Simulation summary

Crystal & Space group & Case & Theory & Remark & Result \\
\hline
the gas-phase dissociative ionization e⁻ + GeCl2(NEtMe) → GeCl2⁺ + NEtMe + 2 e⁻ & - & - & r²SCAN-D4//ωB97X-D3(BJ) & not checked against measurements & thermodynamic threshold (T = 0 K) 11.23 eV \\
the reaction SiH4* → SiH3* + H* on Ru(0001) precovered with 1.9 acac per nm² & - & 1.59 nm² cell, acac: acetylacetonate & RPBE//rev-vdW-DF2 & a bond is so stretched that an adsorbate may be little more than its pieces & E$_{TS}$ − E(separately adsorbed products) 0.33 eV \\
indium gallium zinc oxide (InGaZnO$_4$) & P2/m & substitutional silver impurity at the gallium site, Ga and Zn ordered in rows, charge -1, spin 1/2, about Cs symmetry, nucleus: In with 6 O at 2.16 to 2.23 Å, 3.68 Å from the atom with the most spin & r²SCAN on HSE06 geometries & - & NQCC of ¹¹⁵In 181 MHz; spin-up minus spin-down electron count in the atom's Voronoi cell 0.000 electrons \\
ZB indium(III) phosphide & - & substitutional cobalt impurity at the indium site, charge -1, 3 unpaired electrons, no free-carrier scattering, 1e20 defects/cm³ & HSE06 (partly with r²SCAN force constants) + T-matrix and Boltzmann transport & the same calculation in r2SCAN missed its lab check on dopants that give free carriers; the defect's scattering is probably a little low; leaves out scattering by the defect's spin or reorientation & lattice thermal conductivity reduction at 300 K 42 %; thermal resistivity increment ΔW (300 K) 10 m K/kW \\
gaseous Te(SiMe3)F & - & name: fluoro(trimethylsilyl)tellurium & ωB97M-V//ωB97X-D3(BJ) & - & Te 5p character of the vertically ionized orbital 88 %; F 2p character of the vertically ionized orbital 6 %; r.m.s. radius of the orbital that loses an electron on vertical ionisation 1.7 Å \\
Ge substituting for one Si atom at a depth of 0.4 Å in Si-terminated ZrSi$_2$(021) & - & axes c < a < b & RPBE on rescaled rev-vdW-DF2 geometries & the same calculation in rev-vdW-DF2 missed its lab check on pure metals & energy to replace one silicon atom with germanium using the elemental solids as reservoirs -0.31 eV; segregation energy E$_{seg}$ with respect to the same type of site at a depth of 5.3 Å (negative if this site is favoured) -0.43 eV \\
anatase TiO2 with 1 Be for Ti and 2 interstitial H in 16 formula units & - & lowest arrangement found, stress-free, space group P1 & r²SCAN+rVV10 & not checked against measurements & smallest lattice constant 3.771 Å; middle value of the three lattice constants 3.786 Å; lattice constant along the longest crystallographic axis 9.532 Å; cell volume divided by the number of formula units 34.01 Å3; maximum displacement d$_{max}$ from ideal sites 1.00 Å \\
reactant-side complex (gas-phase ligand exchange, NbBr$_5$ + Al(C$_2$H$_5$)$_3$ → Nb(C$_2$H$_5$)Br$_4$ + Al(C$_2$H$_5$)$_2$Br) & - & singlet & ωB97M-V//ωB97X-D3(BJ) & not checked against measurements & enthalpy minus the summed enthalpies of the isolated reactants, all at 298 K -39.4 kJ/mol \\
Mo((CH3)3CN)2 adsorbed on Si-terminated hexagonal MoSi2(10-11) & - & - & rev-vdW-DF2 & - & total net Bader charge summed over the adsorbate atoms -1.56 e; ΔΦ upon adsorption (1 adsorbate per 1.78 nm²) -1.05 eV; highest harmonic vibrational frequency of the adsorbate 3024 cm^-1 \\
gas-phase reaction SiH3N(C(CH3)(NCH3))(CH3) → CH3NC(CH3)NCH2 + SiH4 & - & - & ωB97M(2)//PBE0-D3(BJ) & not checked against measurements & molar enthalpy of reaction at 298 K 171.9 kJ/mol \\
amorphous indium gallium zinc oxide with an atomic ratio of In:Ga:Zn = 2:1:1 & - & O atom (bonded to 3 Ga; 3.32 Å from the defect) at an O vacancy holding one H (charge +1; as H on metal; the missing O was bonded to 2 Ga and 1 Zn; nearest metals Ga at 1.8 Å, Zn at 1.9 Å, Ga at 2.6 Å, Ga at 2.7 Å and Ga at 3.7 Å) & r2SCAN meta-GGA & such values missed their lab check; a learned potential made the glass & ¹⁷O quadrupolar coupling constant C_Q 5.90 MHz; EFG asymmetry parameter η 0.70 \\
amorphous indium gallium zinc oxide with an atomic ratio of In:Ga:Zn = 4:2:3 & - & O atom (bonded to 1 In, 1 Ga and 1 Zn; 3.89 Å from the defect) at interstitial H (charge -1; as a hydroxyl; nearest metals Ga at 2.4 Å, Zn at 2.5 Å, Ga at 2.8 Å, Ga at 2.9 Å and In at 3.0 Å) & r2SCAN meta-GGA & such values missed their lab check; a learned potential made the glass; it may ionize in a larger cell; metals trap two of the electrons, and in HSE06 such forms are almost never as stable as charge +1; includes a lasting rearrangement of the glass & ¹⁷O quadrupolar coupling constant C_Q 6.84 MHz; EFG asymmetry parameter η 0.30 \\